## Si3Ge5 (Pmm2)
SevenNet-l3i5 (machine-learned potential) results
formation enthalpy: 0.00 eV per atom

## Mg$_{2}$PbS$_{3}$ (P$\bar{3}$m1)
WC results
formation enthalpy: -1.15 eV per atom

## BaSrSn (F$\bar{4}$3m)
r²SCAN results
formation enthalpy: -0.73 eV per atom

## Cd4MgSTe4 (R3m)
GGA-PBEsol results
formation enthalpy: -0.49 eV per atom

## RbRuO$_{3}$ (R$\bar{3}$m)
TPSS results
remark: doubtful: it includes the strain energy of another functional's geometry
formation enthalpy: -1.17 eV per atom

## KAgZn$_{3}$SO$_{3}$ (Cm)
SOGGA results
remark: doubtful: it includes the strain energy of another functional's geometry
formation enthalpy: -0.96 eV per atom

## CdIn2GeSb4 (I-42m)
PET-OMat-S+D3(BJ) (machine-learned potential) results
formation enthalpy: 0.04 eV per atom

## PtPbF$_{6}$ (R$\bar{3}$)
r²SCAN results
formation enthalpy: -1.97 eV per atom

## SrSnO3 (Cmcm)
N12 results
remark: doubtful: it includes the strain energy of another functional's geometry
formation enthalpy: -2.17 eV per atom

## PbSn$_{4}$SeTe$_{4}$ (I4mm)
SG4 results
formation enthalpy: -0.33 eV per atom

## YIrP$_{2}$ (I$\bar{4}$m2)
RPA@r²SCAN results
remark: doubtful: it includes the strain energy of another functional's geometry
formation enthalpy: -1.00 eV per atom

## GaBP2 (P3m1)
optB88-vdW results
formation enthalpy: -0.17 eV per atom

## Ta3Rh5 (Cmmm)
BEEF-vdW results
formation enthalpy: -0.51 eV per atom

## KAsS$_{2}$ (P$\bar{3}$m1)
HSE results
formation enthalpy: -0.49 eV per atom

## Pb$_{6}$HgS$_{6}$Se (R3m)
DFT-LDA results
remark: doubtful: it includes the strain energy of another functional's geometry
formation enthalpy: -0.30 eV per atom

## InSn2 (C2/m)
PET-OMat-S (machine-learned potential) results
formation enthalpy: 0.01 eV per atom